Simulation summary

fcc Al(111) / one sheet of graphene / fcc Al(111) junction, listed from the bottom up, matched at 3:4:3 surface cells, strained by up to 0.2%, each crystal's close-packed rows turned from the last one's by 30° then 30°, the two leads twinned, taking the sheet's zigzag rows
functional: r2SCAN+rVV10
remark: an idealized interface
interlayer spacing (between the graphene and the upper Al): 3.69 Å
shortest C-Al distance (between the graphene and the upper Al): 3.75 Å

fcc Rh(111) / D022 Al3Ti(112) junction, from bottom to top, interface supercell of 13:3 surface cells, strain no more than 2.2%, close-packed rows 21° off those of the crystal before
functional: r²SCAN
remark: an idealized interface
interlayer spacing (between the lower Rh and the upper Al3Ti): 2.11 Å
shortest Rh-Al distance (between the lower Rh and the upper Al3Ti): 2.36 Å
shortest Rh-Ti distance (between the lower Rh and the upper Al3Ti): 2.28 Å

hcp Ru(0001) / 4 atomic planes of hcp Ti(0001) / fcc Rh(111) junction, stack listed bottom to top, 16:13:16 surface unit cells, maximum strain 1.2%, twist between close-packed rows of successive crystals 14° then 14°
functional: r²SCAN
remark: an idealized interface
interlayer spacing (between the lower Ru and the Ti): 2.16 Å
shortest Ru-Ti distance (between the lower Ru and the Ti): 2.33 Å

CsCl-type RuAl(110) / Ta-terminated rock-salt TaN(111) (11 atomic planes) / CsCl-type RuAl(110) junction, stack listed bottom to top, 8:12:8 surface unit cells, maximum strain 3%, twist between close-packed rows of successive crystals 7° then 7°
functional: r²SCAN
remark: an idealized interface; a layer is distorted or partly rebuilt
interlayer spacing (between the lower RuAl and the TaN): 2.28 Å
shortest Al-N distance (between the lower RuAl and the TaN): 3.58 Å
shortest Al-Ta distance (between the lower RuAl and the TaN): 2.73 Å
shortest Ru-N distance (between the lower RuAl and the TaN): 3.38 Å
shortest Ru-Ta distance (between the lower RuAl and the TaN): 2.46 Å

the bcc Mo(110) / 4 atomic planes of W2N (fcc metal with ordered N in half of its octahedral holes)(001) / bcc Mo(110) junction, listed from the bottom up, matched at 8:3:8 surface cells, strained by up to 2.6%, each crystal's close-packed rows turned from the last one's by 8° then 8°
functional: r²SCAN
remark: an idealized interface; a layer is distorted or partly rebuilt; a lower structure may exist
interlayer spacing (between the W2N and the upper Mo): 2.10 Å
shortest N-Mo distance (between the W2N and the upper Mo): 2.10 Å
shortest W-Mo distance (between the W2N and the upper Mo): 2.54 Å

fcc Ir(111) / Pd3Si-terminated Fe2P-type Pd2Si(0001) junction, from bottom to top, interface supercell of 16:3 surface cells, strain no more than 1.5%, close-packed rows 21° off those of the crystal before
functional: r²SCAN
remark: an idealized interface
interlayer spacing (between the lower Ir and the upper Pd2Si): 2.22 Å
shortest Ir-Si distance (between the lower Ir and the upper Pd2Si): 2.27 Å
shortest Ir-Pd distance (between the lower Ir and the upper Pd2Si): 2.65 Å

bcc W(110) / D023 Al3Zr(114) junction, from bottom to top, interface supercell of 16:2 surface cells, strain no more than 1.6%, close-packed rows 15° off those of the crystal before
functional: r²SCAN
remark: an idealized interface
interlayer spacing (between the lower W and the upper Al3Zr): 2.22 Å
shortest W-Al distance (between the lower W and the upper Al3Zr): 2.57 Å
shortest W-Zr distance (between the lower W and the upper Al3Zr): 2.86 Å

the L12 Al3Sc(111) / 4 atomic planes of bcc Ta(110) / L12 Al3Sc(111) junction, listed from the bottom up, matched at 4:15:4 surface cells, strained by up to 4%, each crystal's close-packed rows turned from the last one's by 22° then 22°, the two leads aligned
functional: r²SCAN
remark: an idealized interface
interlayer spacing (between the lower Al3Sc and the Ta): 2.40 Å
shortest Al-Ta distance (between the lower Al3Sc and the Ta): 2.62 Å
shortest Sc-Ta distance (between the lower Al3Sc and the Ta): 2.73 Å